crystal & space group & case & theory & remark & B–As stretching force constant for the nearest As atom [eV/Å²] & B–In stretching force constant for the nearest In atom [eV/Å²] & k_stretch(B–In) for the 2nd–4th closest In atoms to B [eV/Å²] \\
\hline
cubic InAs & No. 216 & B_i, q = +1 & r2SCAN meta-GGA & the host's gap nearly or wholly closes in this functional & 24.3 & 9.5 & 0.3 \\